DFT results

crystal; system; functional; Wiberg bond order between the central Zr and the leaving N; q_IAO(central Zr) [e]; charge of the departing N atom in the intrinsic atomic orbital basis [e]; HOMO energy level (E_HOMO) [eV]; orbital energy of the possibly diffuse LUMO [eV]
solute Zr(OH)3-NH2 in liquid H2O; initial state, bond at the dash not yet attacked; ωB97M-V/SMD//B3LYP-D4; 0.39; 1.72; -0.81; -10.440; 0.612